MgAg6Cd [Fm-3m]
functional: DFT (r2SCAN)
formation energy per atom: -0.1 eV atom⁻¹

HgReO4 [P-1]
functional: r²SCAN+rVV10
formation energy per atom: -1.4 eV atom⁻¹

Ba$_4$GeSb$_4$ [No. 218]
functional: r²SCAN+rVV10
formation energy per atom: -1.1 eV atom⁻¹

monoclinic Cu(CO)(N₂)(BF₄) [Cm]
functional: r²SCAN+U+rVV10
formation energy per atom: -1.7 eV atom⁻¹